Calculations on Mg$_{3}$Be$_{3}$Se$_{4}$Te$_{2}$ [P3m1] (on the lattice of Cd3Be3Se4Te2) with PBEsol yield a calculated direct band gap of 1.160 eV.
Calculations on AgAuSnO$_{2}$ [C2/c] with MACE-MPA-0 (machine-learned potential) yield a shear modulus (VRH average) of 10.90 GPa, a VRH-averaged elastic modulus E of 29.61 GPa, a largest normal-mode wavenumber at the simulation cell's Brillouin-zone center of 453.4 cm^-1, a Hill-averaged Poisson ratio of 0.358, a polycrystalline P-wave velocity of 2.391 km s⁻¹ and a shear sound speed (polycrystalline) of 1.123 km s⁻¹.